{"compound": "OH-terminated α-cristobalite SiO2(101) with 4.9 single Si-OH groups per nm²", "system": "band of the Hf-O stretch of OH bonded to Hf (mixed with the bend of OH bonded to Hf; the 3rd highest in wavenumber of 3 such; 2 modes per cell) at the reacting site before the step Hf-O-H* + AlMe3 → Hf-O-AlMe2* + CH4 (earlier: HfCl4 binds at O-H and loses Cl as HCl, then H2O replaces the grafted group's Cl with OH, releasing HCl (three times)), 1.6 nm² cell", "method": "PBEsol", "remark": "not checked against measurements; rough, from few k-points", "infrared intensity (per cell, summed over both in-plane directions) [km/mol]": 420}